First-principles data

Sr3NiAg (P-1), neutral interstitial Ag, 30-atom cell, from the pure elements by r2SCAN+rVV10 → energy of formation 0.22 eV
Si5GeSn4 (Imm2), neutral missing Sn atom (site 3 of 4), 30-atom cell, from the pure elements by r²SCAN → energy of formation 3.27 eV
MgCu5 (R32), neutral H at an interstitial site, 24-atom cell, Mg-rich by N12 (remark: doubtful: it includes the strain energy of another functional's geometry) → energy of formation 0.29 eV
MgLa2Zn3Al4 (P-4m2), neutral Mg-on-La antisite defect, 30-atom cell, from the pure elements by r2SCAN+SOC (remark: doubtful: it includes the strain energy of another functional's geometry) → energy of formation 3.00 eV